[LDA] wurtzite AlN with Ca on 4.17% of the cation sites and Ti on 4.17% of the cation sites, stress-free, one quasi-random Al44Ca2Ti2N48 cell, single domain (remark: not checked against measurements): e33 piezoelectric coefficient = 1.77 C/m2, e31 piezoelectric coefficient = -0.65 C/m2, e15 piezoelectric coefficient = -0.35 C/m2, effective e31 of a clamped film = -1.31 C/m2
[r2SCAN+rVV10] polar orthorhombic HfO2 (space group 29) with cation-site Al at 6.25% and compensating O vacancies on 1.56% of the O sublattice, (111) film at +2% biaxial strain, one quasi-random Hf30Al2O63 cell, single domain, axis 1 the long one and 3 along the polarization as counted from fluorite (remark: not checked against measurements): e33 piezoelectric coefficient = -1.35 C/m2, e31 piezoelectric coefficient = -1.89 C/m2, e32 piezoelectric coefficient = -1.11 C/m2, e15 piezoelectric coefficient = -0.15 C/m2, e24 piezoelectric coefficient = 0.73 C/m2
[r2SCAN] wurtzite AlN alloyed with Be and Zr at 16.7% and 16.7% of the cation sites, respectively, stress-free, one quasi-random Al32Be8Zr8N48 cell, single domain (remark: not checked against measurements): e33 piezoelectric coefficient = 2.34 C/m2, e31 piezoelectric coefficient = -0.47 C/m2, e15 piezoelectric coefficient = -0.11 C/m2, effective e31 of a clamped film = -1.56 C/m2
[r2SCAN+rVV10] polar orthorhombic (Pca21) Hf0.5Zr0.5O2 with La on 6.25% of the cation sites and compensating vacancies on 1.56% of the O sites, (111) film at +2% biaxial strain, one quasi-random Hf15Zr15La2O63 cell, single domain, axis 1 the long one and 3 along the polarization as counted from fluorite (remark: not checked against measurements): e33 piezoelectric coefficient = -1.45 C/m2, e31 piezoelectric coefficient = -2.87 C/m2, e32 piezoelectric coefficient = -2.38 C/m2, e15 piezoelectric coefficient = -0.39 C/m2, e24 piezoelectric coefficient = 0.67 C/m2
[r2SCAN+rVV10] wurtzite AlN alloyed with Ti at 8.33% of the metal sites and C at 8.33% of the non-metal sites, stress-free, one quasi-random Al44Ti4C4N44 cell, single domain (remark: not checked against measurements): e33 piezoelectric coefficient = 1.77 C/m2, e31 piezoelectric coefficient = -0.61 C/m2, e15 piezoelectric coefficient = -0.25 C/m2, effective e31 of a clamped film = -1.24 C/m2
[LDA] wurtzite GaN with Zn on 8.33% of the cation sites and Ge on 8.33% of the cation sites, stress-free, one quasi-random Ga40Zn4Ge4N48 cell, single domain (remark: not checked against measurements): e33 piezoelectric coefficient = 0.79 C/m2, e31 piezoelectric coefficient = -0.47 C/m2, e15 piezoelectric coefficient = -0.31 C/m2, effective e31 of a clamped film = -0.67 C/m2
[r2SCAN] wurtzite Al0.67Sc0.33N with Mg on 8.33% of the cation sites and O on 8.33% of the anion sites, stress-free, one quasi-random Al28Sc16Mg4N44O4 cell, single domain (remark: not checked against measurements): e33 piezoelectric coefficient = 2.82 C/m2, e31 piezoelectric coefficient = -0.80 C/m2, e15 piezoelectric coefficient = -0.22 C/m2, effective e31 of a clamped film = -2.80 C/m2
[LDA] wurtzite GaN alloyed with Mg and Ti at 8.33% and 8.33% of the cation sites, respectively, stress-free, one quasi-random Ga40Mg4Ti4N48 cell, single domain (remark: not checked against measurements): e33 piezoelectric coefficient = 1.05 C/m2, e31 piezoelectric coefficient = -0.47 C/m2, e15 piezoelectric coefficient = -0.28 C/m2, effective e31 of a clamped film = -0.80 C/m2
[r2SCAN] O-deficient orthorhombic Pca2_1 Hf0.5Zr0.5O2 with uncompensated vacancies on 1.56% of the O sites, (001) film at +2% biaxial strain, one quasi-random Hf16Zr16O63 cell, single domain, axis 1 the long one and 3 along the polarization as counted from fluorite (remark: not checked against measurements): e33 piezoelectric coefficient = -2.24 C/m2, e31 piezoelectric coefficient = -3.24 C/m2, e32 piezoelectric coefficient = -2.04 C/m2, e15 piezoelectric coefficient = -0.62 C/m2, e24 piezoelectric coefficient = 0.47 C/m2
[r2SCAN] w-GaN:In with In at 33.3% of cation sites, (0001) film at +2% biaxial strain, one quasi-random Ga32In16N48 cell, single domain (remark: not checked against measurements): e33 piezoelectric coefficient = 1.20 C/m2, e31 piezoelectric coefficient = -0.29 C/m2, e15 piezoelectric coefficient = -0.23 C/m2, effective e31 of a clamped film = -0.66 C/m2
[LDA] wurtzite-phase AlN in which 12.5% of the cations are replaced by magnesium and 12.5% by zirconium, with the substituents filling neighboring basal cation layers one by one, stress-free, Al36Mg6Zr6N48 cell, single domain (remark: not checked against measurements): e33 piezoelectric coefficient = 1.46 C/m2, e31 piezoelectric coefficient = -0.53 C/m2, e15 piezoelectric coefficient = -0.50 C/m2, effective e31 of a clamped film = -1.09 C/m2
[r2SCAN] polar orthorhombic (Pca21) Hf0.5Zr0.5O2 with Gd on 12.5% of the cation sites and Ta on 12.5% of the cation sites, stress-free, one quasi-random Hf12Zr12Gd4Ta4O64 cell, single domain, axis 1 the long one and 3 along the polarization as counted from fluorite (remark: not checked against measurements): e33 piezoelectric coefficient = -1.80 C/m2, e31 piezoelectric coefficient = -2.58 C/m2, e32 piezoelectric coefficient = -1.93 C/m2, e15 piezoelectric coefficient = -0.39 C/m2, e24 piezoelectric coefficient = 0.72 C/m2
[LDA] polar orthorhombic Hf0.5Zr0.5O2 (space group 29) with cation-site Sb at 12.5% and compensating O vacancies on 3.12% of the O sublattice, stress-free, one quasi-random Hf14Zr14Sb4O62 cell, single domain, axis 1 the long one and 3 along the polarization as counted from fluorite (remark: not checked against measurements; functionals disagree widely): e33 piezoelectric coefficient = -1.60 C/m2
[LDA] wz-AlN with In on 16.7% of all cation sites, ordered into alternate cation layers along c, stress-free, Al40In8N48 cell, single domain (remark: not checked against measurements): e33 piezoelectric coefficient = 1.41 C/m2, e31 piezoelectric coefficient = -0.63 C/m2, e15 piezoelectric coefficient = -0.40 C/m2, effective e31 of a clamped film = -1.05 C/m2
[PBEsol] wz-AlN with Y on 25% of all cation sites, ordered into alternate cation layers along c, stress-free, Al36Y12N48 cell, single domain (remark: not checked against measurements): e33 piezoelectric coefficient = 1.55 C/m2, e31 piezoelectric coefficient = -0.54 C/m2, e15 piezoelectric coefficient = -0.49 C/m2, effective e31 of a clamped film = -1.24 C/m2
[PBEsol] polar o-phase of HfO2 (Pca2₁), (001) film at +1% biaxial strain, single domain, axis 1 the long one and 3 along the polarization as counted from fluorite (remark: not checked against measurements): e33 piezoelectric coefficient = -1.64 C/m2, e31 piezoelectric coefficient = -2.04 C/m2, e32 piezoelectric coefficient = -1.50 C/m2, e15 piezoelectric coefficient = -0.37 C/m2, e24 piezoelectric coefficient = 0.60 C/m2
[r2SCAN] polar orthorhombic Hf0.5Zr0.5O2 (space group 29) with cation-site Ca at 3.12% and compensating O vacancies on 1.56% of the O sublattice, (001) film at +1% biaxial strain, one quasi-random Zr16Hf15CaO63 cell, single domain, axis 1 the long one and 3 along the polarization as counted from fluorite (remark: not checked against measurements): e33 piezoelectric coefficient = -1.55 C/m2, e31 piezoelectric coefficient = -2.24 C/m2, e32 piezoelectric coefficient = -1.73 C/m2, e15 piezoelectric coefficient = -0.41 C/m2, e24 piezoelectric coefficient = 0.55 C/m2
[r2SCAN+rVV10] Hf-doped wurtzite Al0.75Sc0.25N with Hf on 6.25% of cation sites and charge-compensating vacancies on 2.08% of cation sites, stress-free, one quasi-random Al32Sc12Hf3N48 cell, single domain (remark: not checked against measurements): e33 piezoelectric coefficient = 2.72 C/m2, e31 piezoelectric coefficient = -0.68 C/m2, e15 piezoelectric coefficient = -0.21 C/m2, effective e31 of a clamped film = -2.26 C/m2
[LDA] polar orthorhombic Hf0.5Zr0.5O2 (space group 29) with cation-site Y at 12.5% and compensating O vacancies on 3.12% of the O sublattice, (001) film at +2% biaxial strain, one quasi-random Hf14Zr14Y4O62 cell, single domain, axis 1 the long one and 3 along the polarization as counted from fluorite (remark: not checked against measurements): e33 piezoelectric coefficient = -1.44 C/m2, e31 piezoelectric coefficient = -0.71 C/m2, e32 piezoelectric coefficient = -1.10 C/m2, e15 piezoelectric coefficient = -0.01 C/m2, e24 piezoelectric coefficient = 0.59 C/m2
[LDA] wurtzite AlN alloyed with Mg and V at 33.3% and 16.7% of the cation sites, respectively, stress-free, one quasi-random Al24Mg16V8N48 cell, single domain (remark: not checked against measurements; the gap is narrow, which makes responses unsure; functionals disagree widely): e33 piezoelectric coefficient = 2.78 C/m2
[HSE06] oxygen-deficient wurtzite ZnO (6.25% of O sites vacant, no charge compensation), stress-free, Zn48O45 cell, single domain (remark: not checked against measurements): e33 piezoelectric coefficient = 0.98 C/m2, e31 piezoelectric coefficient = -0.44 C/m2, e15 piezoelectric coefficient = -0.32 C/m2, effective e31 of a clamped film = -0.88 C/m2
[r2SCAN] polar orthorhombic HfO2 (space group 29) with cation-site In at 6.25% and compensating O vacancies on 1.56% of the O sublattice, (001) film at +2% biaxial strain, one quasi-random Hf30In2O63 cell, single domain, axis 1 the long one and 3 along the polarization as counted from fluorite (remark: not checked against measurements): e33 piezoelectric coefficient = -1.83 C/m2, e31 piezoelectric coefficient = -3.22 C/m2, e32 piezoelectric coefficient = -1.69 C/m2, e15 piezoelectric coefficient = -0.56 C/m2, e24 piezoelectric coefficient = 0.39 C/m2
[HSE06] wurtzite AlN alloyed with Mg and Si at 16.7% and 16.7% of the cation sites, respectively, stress-free, one quasi-random Al32Mg8Si8N48 cell, single domain (remark: not checked against measurements): e33 piezoelectric coefficient = 1.45 C/m2, e31 piezoelectric coefficient = -0.58 C/m2, e15 piezoelectric coefficient = -0.31 C/m2, effective e31 of a clamped film = -1.03 C/m2
[PBEsol] polar o-phase of Hf0.5Zr0.5O2 (Pca2₁), (001) film at -1% biaxial strain, one quasi-random Hf16Zr16O64 cell, single domain, axis 1 the long one and 3 along the polarization as counted from fluorite (remark: not checked against measurements): e33 piezoelectric coefficient = -1.14 C/m2, e31 piezoelectric coefficient = -1.15 C/m2, e32 piezoelectric coefficient = -1.57 C/m2, e15 piezoelectric coefficient = -0.13 C/m2, e24 piezoelectric coefficient = 0.80 C/m2